a-Al₂O₃ with an OH site density of 7.2 sites/nm², H2 adsorbed on a full inhibitor layer of 1,2,4-triazole (bound by triazole + OH* → C2H2N3* + H2O; 2.7 per nm²), 1.11 nm² supercell, gas pressure 10 Pa / transition-state theory on ωB97M-V//r2SCAN+rVV10 (remark: r2SCAN+rVV10 missed its lab check on layers' densities and losses; one patch of a glass that a learned potential made; the slab has a lower form) / log₁₀ of the equilibrium fractional surface coverage of the undissociated molecule at 250 °C, reactions excluded -8.9
bare Si0.5Ge0.5(100), with buckled dimers (p(2×2)), surface Si atom (bonded to Si and 2 Ge, and to Cl of the adsorbate; 0.5 Å below the adsorbate-free surface's top heavy atom) beside reacted SiMe3Cl (split into C3H9Si (on Ge) and Cl (on Si)), coverage 0.82 per nm² / r2SCAN+rVV10 (remark: one random arrangement of the alloy; other products may be lower) / Si–Si bond length 2.37 Å / d_min(Si–Ge) 2.41 Å / maximum Si–Ge bond length 2.45 Å / length of the Si-Cl bond to the adsorbed species 2.10 Å
p(2×1)-O/Mo(110) (0.5 ML, threefold hollow), C atom (bonded to 3 H and C; 3.8 Å above the adsorbate-free surface's top heavy atom) of intact adsorbed acetylacetone (enol), coverage 0.89 × 10¹⁴ cm⁻² / r2SCAN on r2SCAN+rVV10 geometries (remark: at best metastable, as a reacted form is lower; the hole is probably overscreened in this small cell) / final-state Bader charge of C, including the core-hole charge -1.11 e / screening electrons gained by the adsorbate with the core hole (Bader count, which overstates charge transfer) 0.72
β-silicon nitride in P6₃/m, Ge_Si-V_N pair, charge 0, spin 1/2, on the N site with 3 Si at a mean 1.73 Å, about Cs symmetry, nucleus: Si with 3 N at 1.71 to 1.73 Å, 3.25 Å from the atom with the most spin / HSE06 (remark: the isotropic part lacks core polarization) / smallest-magnitude principal value of the ²⁹Si hyperfine tensor -351 MHz / intermediate-magnitude principal value of the ²⁹Si hyperfine tensor -353 MHz / ²⁹Si principal hyperfine coupling constant of largest magnitude -437 MHz